PBEsol run on Sc2Al6AsP3 (Amm2) (remark: doubtful: it relaxed to a cell whose proportions differ from the given one's by over 8%) finished: computed Eg = 0.00 eV
HSEsol run on Zr2CrMnCo2 (No. 63), +1.5% biaxial strain in the (100) plane finished: computed Eg = 0.00 eV
DD-PBE0 run on C5H16N2O10P2 (No. 2), at 1 GPa finished: computed Eg = 7.49 eV
HSE06 run on BaScAuTe3 (No. 63) finished: computed Eg = 0.92 eV
B3LYP+SOC run on Sb2Se2Te (No. 166), -2% uniaxial strain along [0001] finished: computed Eg = 0.85 eV
PBEsol+DMFT run on MgMnPd6 (I4mm) finished: computed Eg = 0.00 eV
DSH run on C7H8N4S (No. 4) finished: computed Eg = 4.93 eV
HSE06@PBE run on MgSn5O6 (No. 99), at 1.5 GPa finished: computed Eg = 0.81 eV
HSE06 run on Sr2PdO3 (Immm) finished: computed Eg = 2.02 eV
HSE06+D3(BJ) run on C6H6N2O2Te (No. 2), -1% biaxial strain in the (001) plane finished: computed Eg = 2.95 eV
TASK run on CdHg3MgTe5 (No. 160), at 1.5 GPa finished: computed Eg = 0.49 eV
mBJ run on Cd8S6TeSe (Pm), on the lattice of Hg8S6TeSe finished: computed Eg = 2.22 eV
HISS run on Hf2Zr4MnSn2 (No. 38) finished: computed Eg = 0.00 eV
HISS run on SrOsF6 (No. 148), on the lattice of BaOsF6 finished: computed Eg = 3.36 eV
HSE06 run on Mn2Pd3Ge (No. 164), at 6 GPa finished: computed Eg = 0.00 eV
PBEsol run on Cd2SnSe3S (Cc) (remark: doubtful: the gap is so narrow that the bands may be crossed or inverted) finished: computed Eg = 0.07 eV